- CuLaP₂S₆ monolayer, CuInP₂S₆ structure type, nonpolar reference, fully relaxed: r2SCAN+rVV10 (remark: not checked against measurements) total-energy difference E_tot − E_tot(polar) 264.09 meV per 10-atom cell
- a CuInP2S6-type monolayer of CuYP2S6, in a form with no polar shift, on its own relaxed lattice: r2SCAN+rVV10 (remark: not checked against measurements) total-energy difference E_tot − E_tot(polar) 172.07 meV per 10-atom cell